First-principles data

## Cr5RuB4 (space group P4/m)
GGA-PBE results
theoretical band gap: 0.0 eV

## Ni4Pt5Al9 (space group P-3m1)
GGA-PBE results
formation energy: -0.8 eV per atom

## Rb₂LaNb₂O₇Cl (space group P4/mmm)
r²SCAN results
bulk modulus: 61 GPa

## Cs2NaCeBr6 (space group Fm-3m)
r²SCAN+rVV10 results
remark: the magnetic order is undecided
magnetic moment: 0.1 μB per atom

## Ba₂NiMn₂O₅ (space group I-4m2)
r²SCAN results
formation energy: -2.1 eV per atom

## MnZrN (space group P4/mmm)
r²SCAN+rVV10 results
formation energy: -1.3 eV per atom

## P₄S₁₀ (space group P-1)
r²SCAN+D4 results
magnetic moment: 0.0 μB per atom

## YMn₄Cu₄Al₄ (space group I4/mmm)
r²SCAN results
formation energy: -0.2 eV per atom

## Ca2CrRuO6 (space group P21/m)
r²SCAN+U results
largest atomic moment: 2.25 μB
magnetisation: 0.00 T
lead of parallel spins over the best other order: -135 meV per magnetic atom

## Ca₂Zr₅O₁₂ (space group P1)
GGA-PBE results
volume: 13 Å³ per atom

## Zr₂Nb₃Sb₃ (space group P6₃/mcm)
GGA-PBE results
magnetic moment: 0.0 μB per atom

## SnNb₃S₆ (space group P6₃22)
r²SCAN results
spin polarisation of the current, negative for the minority spin: 0.0 %

## TlAuThTe3 (space group Cmcm)
r²SCAN+rVV10 results
density: 8.79 g/cm³
energy above competing phases: -15 meV/atom
cohesive energy: 4.21 eV/atom

## Ca₃In₂As₄ (space group Pnnm)
r²SCAN results
volume: 26 Å³ per atom

## Cs₃O(CN) (space group R3c)
HSE results
theoretical least direct gap: 2.25 eV

## ScHfWReC₄ (space group P3m1)
r²SCAN results
density: 12.11 g/cm³
energy above competing phases: 55 meV/atom
cohesive energy: 7.53 eV/atom
states at Fermi level: 0.08 per eV per atom

## CrB-type SrGe (space group Cmcm)
the RPA on formation and cohesion (on PBEsol's orbitals) results
formation energy by the RPA: -0.66 eV per atom
cohesive energy by the RPA: 3.24 eV per atom

## FeGeOsO₆ (space group P312)
r²SCAN+U results
formation energy: -1.5 eV per atom

## Mg₃FeO₄ (space group C2/m)
r²SCAN+U results
density: 4.19 g/cm³
energy above competing phases: 10 meV/atom

## Mn₄Si (space group Cmcm)
r²SCAN results
theoretical band gap: 0.0 eV

## K₂MnO₂ (space group Immm)
r²SCAN results
formation energy: -1.6 eV per atom

## PbB₂O₃F₂ (space group P31m)
HSE results
theoretical least direct gap: 6.83 eV
density: 6.05 g/cm³
energy above competing phases: -12 meV/atom

## LaMgCo₄ (space group F-43m)
r²SCAN results
density: 7.25 g/cm³
energy above competing phases: 147 meV/atom
cohesive energy: 4.00 eV/atom
states at Fermi level: 1.22 per eV per atom

## Cs₃Bi₂Br₉ (space group R3m)
r²SCAN+rVV10 results
density: 4.92 g/cm³
energy above competing phases: -21 meV/atom
cohesive energy: 2.91 eV/atom
experiment: Cs3Bi2Br9 (P-3m1): density 4.65 g/cm³